Simulation summary

formula  case  method  remark  electron affinity [eV]
ordered PtS1.25Te0.5Se0.25  two-dimensional structure, on the lattice of Sn4S5Te2Se  DFT-PBE  doubtful  4.27
SnO  two-dimensional structure, +2% uniaxial strain along a shortest lattice vector  PBE+D3(BJ)  -  2.40
ZrSe2  sheet  r2SCAN+rVV10  -  5.14
SnO2  two-dimensional structure  DFT-PBE  -  5.90